| Crystal | Functional | Remark | Activation barrier from the adsorbed reactant [eV] |
|---|---|---|---|
| the reaction AlH2Br* → AlH2* + Br* on Al-terminated γ-TiAl(110) | r2SCAN+rVV10//rev-vdW-DF2 | the same calculation in rev-vdW-DF2 missed its lab check; a bond is so stretched that an adsorbate may be little more than its pieces; the slab's lower magnetic state isn't used | 0.55 |
| Ti(NH$_{3}$)Br$_{2}$(a) → TiBr$_{2}$(a) + NH$_{3}$(a), TiN(100), N/Ti termination | optB88-vdW//rev-vdW-DF2 | the same calculation in rev-vdW-DF2 missed its lab check | 0.23 |
| the reaction COH* → OH* + C* on Ru(0001) | RPBE//rev-vdW-DF2 | - | 1.24 |
| decomposition of chemisorbed or physisorbed AlBrCl3 to surface-bound AlCl3 and Br on Al/Sc-terminated Al3Sc(111) | rev-vdW-DF2 | this method missed its lab check | 0.19 |